First-principles data

dehydrated a-SiO₂ (1.4 free OH nm⁻², strained and exposed Si), SiH3Cl adsorbed, surface cell area 1.45 nm² by transition-state theory on optB88-vdW//r2SCAN+rVV10 (remark: not checked against measurements; one patch of a glass that a learned potential made; the slab has a lower form) -> Arrhenius activation energy for molecular desorption (250 °C) 0.44 eV, decadic logarithm of the molecular desorption rate constant in s⁻¹ at 150 °C 10.5, decadic logarithm of the molecular desorption rate constant in s⁻¹ at 250 °C 11.5, decadic logarithm of the molecular desorption rate constant in s⁻¹ at 350 °C 12.1, decadic logarithm of the molecular desorption rate constant in s⁻¹ at 450 °C 12.6